First-principles data

formula; symmetry; functional; remark; E_mix (ref. SrCrNiP2 and CaCrNiP2, both I-4m2) [meV per atom]
Ca1 Cr3 Ni3 P6 Sr2; F222, no. 22; WC; doubtful: it includes the strain energy of another functional's geometry; 8.627